| crystal | symmetry | system | theory | longest V–neighbour distance in the first coordination sphere [Å] | lattice strain perpendicular to the (001) planes [%] |
|---|---|---|---|---|---|
| VPtTe4 | P2/m | +2% biaxial strain in the (001) plane | PBE+D3(BJ) | 2.724 | -2.195 |